NiSrP in P63/mmc
functional: r²SCAN
energy of formation: -0.95 eV/atom

AmCs3F8 in I4/mmm
functional: r²SCAN
energy of formation: -3.11 eV/atom

Ho3Ce5N8 in R-3m
functional: r²SCAN
energy of formation: -1.80 eV/atom

Ni5GeSe2 in I4/mmm
functional: r2SCAN+rVV10
energy of formation: -0.33 eV/atom

BaLa5Te8 in I-4
functional: r2SCAN+rVV10
energy of formation: -1.91 eV/atom

Fe2SiP in Pmc21
functional: r²SCAN
energy of formation: -0.31 eV/atom

CsIO4 in Pnma
functional: r²SCAN
energy of formation: -0.75 eV/atom

Pt2NiCo in P4/mmm
functional: r²SCAN
energy of formation: -0.13 eV/atom

Ca3LaFe4O12 in Pm
functional: r2SCAN+U
energy of formation: -2.38 eV/atom

Au4Ag3 in Immm
functional: r²SCAN
energy of formation: -0.07 eV/atom

Zn5Cu12Ba2 in R-3m
functional: r²SCAN
energy of formation: -0.01 eV/atom

GaTl4Br5 in I4/mmm
functional: r2SCAN+rVV10
energy of formation: -0.82 eV/atom

NbAgCs2O4 in I-4
functional: r²SCAN
energy of formation: -2.01 eV/atom

PmPdSb in F-43m
functional: r2SCAN+rVV10
energy of formation: -1.24 eV/atom

NaMgPSO3·9H2O in P21
functional: r2SCAN+rVV10
energy of formation: -1.34 eV/atom

AcTeF in P-6m2
functional: r2SCAN+rVV10
energy of formation: -3.17 eV/atom

Pd3RhGe2 in Pmc21
functional: r²SCAN
energy of formation: -0.50 eV/atom

Pt9SrBa2 in R-3m
functional: r²SCAN
energy of formation: -0.71 eV/atom

Cs2CuSb in Cmcm
functional: r2SCAN+rVV10
energy of formation: -0.42 eV/atom

UTl8Se6 in R-3
functional: r2SCAN+rVV10
energy of formation: -0.66 eV/atom

ZrGaSr2S5 in Cmc21
functional: r²SCAN
energy of formation: -1.81 eV/atom

CuZnSn in F-43m
functional: r²SCAN
energy of formation: -0.01 eV/atom

OsAc3Li2O9 in P-3m1
functional: r²SCAN
energy of formation: -2.61 eV/atom

creedite (Ca3Al2(SO4)(OH)2F8·2H2O)
functional: r²SCAN
energy of formation: -2.71 eV/atom